DFT results

Within r2SCAN+rVV10, rock salt Ga0.75Sc0.25N with Al on 50% of the cation sites (stress-free, one quasi-random Al24Sc12Ga12N48 cell) is found to have an effective coordination number of N of 5.8 and a mean bond length of N of 2.096 Å.

Within r2SCAN+rVV10, wurtzite AlN co-doped with Sr (4.17% of cation sites) and Ge (4.17% of cation sites) (stress-free, one quasi-random Al44Sr2Ge2N48 cell) is found to have an effective coordination number of N of 3.8 and a mean bond length of N of 1.895 Å.

zb-AlN:Mg,Zr with Mg on 4.17% and Zr on 4.17% of cation sites (stress-free, one quasi-random Al44Mg2Zr2N48 cell) was studied in r2SCAN+rVV10, where its effective coordination number of N equals 3.9 and its mean bond length of N equals 1.903 Å.

vanadium- and nitrogen-doped HfO<sub>2</sub> in the nonpolar Pbcn o-phase (12.5% of cation sites and 6.25% of anion sites, respectively) (stress-free, one quasi-random Hf28V4O60N4 cell) was studied in r2SCAN+rVV10, where its effective coordination number of N equals 1.0 and its mean bond length of N equals 1.653 Å.

rocksalt-structured AlN with 25% of its cation sites taken by Zn and 12.5% by Ta (stress-free, one quasi-random Al30Zn12Ta6N48 cell) was studied in r2SCAN+rVV10, where its effective coordination number of N equals 5.7 and its mean bond length of N equals 2.071 Å.

Within r2SCAN+rVV10, Gd-doped layered hexagonal Al<sub>0.83</sub>Sc<sub>0.17</sub>N (2.08% of cation sites, layers held flat) (stress-free, one quasi-random Al39Sc8GdN48 cell) is found to have an effective coordination number of N of 4.6 and a mean bond length of N of 1.985 Å.

Within r2SCAN+rVV10, wurtzite Al<sub>0.67</sub>Sc<sub>0.33</sub>N doped with 16.7% Ga on the cation sites ((0001) film at +2% biaxial strain, one quasi-random Al24Sc16Ga8N48 cell) is found to have an effective coordination number of N of 3.8 and a mean bond length of N of 1.971 Å.

Within r2SCAN+rVV10, zincblende Al<sub>0.67</sub>Sc<sub>0.33</sub>N with 2.08% Y cation substitution (stress-free, one quasi-random Al31Sc16YN48 cell) is found to have an effective coordination number of N of 3.8 and a mean bond length of N of 1.956 Å.

planar-constrained hexagonal h-GaN with 25% of the cations replaced by Ca and 25% by Zr (stress-free, one quasi-random Ga24Ca12Zr12N48 cell) was studied in r2SCAN+rVV10, where its effective coordination number of N equals 3.7 and its mean bond length of N equals 2.074 Å.

Al<sub>0.83</sub>Sc<sub>0.17</sub>N in the NaCl (B1) structure containing 2.08% lutetium on the metal sites (stress-free, one quasi-random Al39Sc8LuN48 cell) was studied in r2SCAN+rVV10, where its effective coordination number of N equals 5.8 and its mean bond length of N equals 2.064 Å.

Within r2SCAN+rVV10, zb-Al<sub>0.75</sub>Sc<sub>0.25</sub>N:Ge with Ge on 12.5% of cation sites and compensating cation vacancies on 4.17% (stress-free, one quasi-random Al28Sc12Ge6N48 cell) is found to have an effective coordination number of N of 3.6 and a mean bond length of N of 1.924 Å.

planar-constrained hexagonal h-GaN with 25% of the cations replaced by Ca and 12.5% by Ta (stress-free, one quasi-random Ga30Ca12Ta6N48 cell) was studied in r2SCAN+rVV10, where its effective coordination number of N equals 3.8 and its mean bond length of N equals 2.043 Å.

Within r2SCAN+rVV10, Be-doped Al<sub>0.75</sub>Sc<sub>0.25</sub>N in the planar-constrained layered hexagonal phase (6.25% cation substitution, compensating vacancies at 2.08% of N sites) (stress-free, one quasi-random Al33Sc12Be3N47 cell) is found to have an effective coordination number of N of 4.5 and a mean bond length of N of 1.979 Å.

Within r2SCAN+rVV10, zinc blende GaN with Ca on 25% of the cation sites and Hf on 25% of the cation sites (stress-free, one quasi-random Ga24Ca12Hf12N48 cell) is found to have an effective coordination number of N of 3.5 and a mean bond length of N of 2.027 Å.

zincblende Al<sub>0.83</sub>Sc<sub>0.17</sub>N with 16.7% Lu cation substitution (stress-free, one quasi-random Al32Sc8Lu8N48 cell) was studied in r2SCAN+rVV10, where its effective coordination number of N equals 3.8 and its mean bond length of N equals 1.960 Å.

Within r2SCAN+rVV10, planar-constrained hexagonal h-AlN with 8.33% of the cations replaced by Ca and 8.33% by Si (clamped to the wurtzite phase's (0001) plane at +3% biaxial strain, one quasi-random Al40Ca4Si4N48 cell) is found to have an effective coordination number of N of 3.9 and a mean bond length of N of 1.895 Å.

rocksalt-structured AlN with 4.17% of its cation sites taken by Ca and 4.17% by Hf (stress-free, one quasi-random Al44Ca2Hf2N48 cell) was studied in r2SCAN+rVV10, where its effective coordination number of N equals 5.8 and its mean bond length of N equals 2.042 Å.

Hf-substituted wurtzite Al<sub>0.67</sub>Sc<sub>0.33</sub>N (cation-site fraction 6.25%) with compensating cation vacancies (cation-site fraction 2.08%) (stress-free, one quasi-random Al28Sc16Hf3N48 cell) was studied in r2SCAN+rVV10, where its effective coordination number of N equals 3.7 and its mean bond length of N equals 1.960 Å.

layered hexagonal (held flat) Ga0.75Sc0.25N with Al on 25% of the cation sites (stress-free, one quasi-random Ga24Sc12Al12N48 cell) was studied in r2SCAN+rVV10, where its effective coordination number of N equals 4.3 and its mean bond length of N equals 2.012 Å.

tetragonal (P42/nmc) HfO2 with V on 3.12% of the cation sites and N on 1.56% of the anion sites (stress-free, one quasi-random Hf31VO63N cell) was studied in r2SCAN+rVV10 (remark: the tetragonal cell is distorted, and is tetragonal only on average), where its effective coordination number of N equals 1.1 and its mean bond length of N equals 1.698 Å.

Within r2SCAN+rVV10, rocksalt-structured AlN with 25% of its cation sites taken by Mg and 25% by Zr (stress-free, one quasi-random Al24Mg12Zr12N48 cell) is found to have an effective coordination number of N of 5.7 and a mean bond length of N of 2.125 Å.

wurtzite Ga<sub>0.75</sub>Sc<sub>0.25</sub>N doped with 12.5% Y on the cation sites (stress-free, one quasi-random Ga30Sc12Y6N48 cell) was studied in r2SCAN+rVV10, where its effective coordination number of N equals 3.8 and its mean bond length of N equals 2.008 Å.

Within r2SCAN+rVV10, a zb-Al<sub>0.67</sub>Sc<sub>0.33</sub>N supercell with Ca substituted at 12.5% of the cation positions and 4.17% of the N positions emptied to compensate (stress-free, one quasi-random Al26Sc16Ca6N46 cell) is found to have an effective coordination number of N of 3.5 and a mean bond length of N of 1.960 Å.

Within r2SCAN+rVV10, Al<sub>0.67</sub>Sc<sub>0.33</sub>N in the NaCl (B1) structure containing 16.7% indium on the metal sites (stress-free, one quasi-random Al24Sc16In8N48 cell) is found to have an effective coordination number of N of 5.6 and a mean bond length of N of 2.138 Å.